We ran DFT-HSE06 on SiGeO4 (P2221) (2 + 2 superlattice) and found that its average distance from Ge to its 4 nearest neighbors is 1.728 angstrom.